When a GeSe(100)/SnO2(101) junction is calculated with r2SCAN+rVV10 with HSE06 band edges, the valence band offset ΔE_v (positive if lower in SnO2) is 2.74 eV and the conduction band offset ΔE_c (positive if lower in SnO2) is 1.21 eV.
We ran r2SCAN+rVV10 with HSE06 band edges on F-43m ScPdSb(110) on P42/mnm TiO2(110) and found that its valence band offset ΔE_v (positive if lower in TiO2) is 3.31 eV and its conduction band offset ΔE_c (positive if lower in TiO2) is 0.336 eV.
We ran r2SCAN+rVV10 with HSE06 band edges on a SrY2O4(100)/InVO4(010) junction and found that its valence band offset ΔE_v (positive if lower in InVO4) is 1.08 eV and its conduction band offset ΔE_c (positive if lower in InVO4) is 1.74 eV.
We ran r2SCAN+rVV10 with HSE06 band edges on a Bi2O2S(021)/Ba2PCl(01-12) junction, coincidence cell 2 and found that its valence band offset ΔE_v (positive if lower in Ba2PCl) is -1.45 eV and its conduction band offset ΔE_c (positive if lower in Ba2PCl) is -1.93 eV.
We ran r2SCAN+rVV10 with HSE06 band edges on a Cu2SiS3(010)/Cu2O(110) junction, coincidence cell 2 and found that its valence band offset ΔE_v (positive if lower in Cu2O) is 0.0216 eV and its conduction band offset ΔE_c (positive if lower in Cu2O) is 0.576 eV.
We ran r2SCAN+rVV10 with HSE06 band edges on a RbTmO2(0001)/rhombohedral InSe(0001) junction (remark: 4f levels left out) and found that its valence band offset ΔE_v (positive if lower in InSe) is 0.690 eV and its conduction band offset ΔE_c (positive if lower in InSe) is 4.68 eV.
We ran r2SCAN+rVV10 with HSE06 band edges on a CrBr3(0001)/SrH2(001) junction and found that its valence band offset ΔE_v (positive if lower in SrH2) is -1.87 eV and its conduction band offset ΔE_c (positive if lower in SrH2) is -3.08 eV.
When a PbI2(0001) [4H polytype]/InSb(111)A junction is calculated with r2SCAN+rVV10 with HSE06 band edges, the valence band offset ΔE_v (positive if lower in InSb) is -2.48 eV and the conduction band offset ΔE_c (positive if lower in InSb) is -0.366 eV.